Calculated properties

| crystal | symmetry | functional | remark | formation enthalpy [eV per atom] |
|---|---|---|---|---|
| orthorhombic La4Zn4Ge2InSn | Imm2, orthorhombic | HSE06 | - | -0.68 |
| Cs6OTeS | P3m1 | r2SCAN | - | -1.19 |
| tetragonal NiCu | I4_1/amd, tetragonal | r2SCAN | - | 0.07 |
| tetragonal ZrMoNi2Ge4 | P4mm, tetragonal | r2SCAN | - | -0.35 |
| Ta8Ge3C | P422 | r2SCAN+rVV10 | - | -0.25 |
| monoclinic Zn4STe3 | C2/m, monoclinic | r2SCAN | - | -0.31 |
| K2PdClBr3 | Amm2 | MACE-MPA-0 (machine-learned potential) | - | -1.37 |
| monoclinic ScGe2SbS5 | Cm, monoclinic | LDA | doubtful: it includes the strain energy of another functional's geometry | -0.76 |
| BaPtZnIn | R3m | PET-OMAD-S (machine-learned potential) | - | -0.51 |
| triclinic LiAgHgSiSe3Te | P1, triclinic | MACE-MPA-0 (machine-learned potential) | - | -0.45 |
| W3NbSi2C6 | P3m1 | MACE-MPA-0 (machine-learned potential) | - | 0.21 |
| hexagonal PbSTe | P6_3mc, hexagonal | r2SCAN+rVV10 | - | -0.08 |